{"formula": "Sc in place of one Cu atom 3.5 Å below the Al-terminated θ-CuAl2(001) surface", "case": "Sc relaxes off the site", "xc": "r²SCAN+rVV10 on rescaled rev-vdW-DF2 geometries", "remark": "the same calculation in rev-vdW-DF2 missed its lab check on pure metals; in this small cell a structure with slid planes lies lower", "substitution energy (Sc taken from solid Sc, Cu returned to solid Cu) [eV]": 1.57}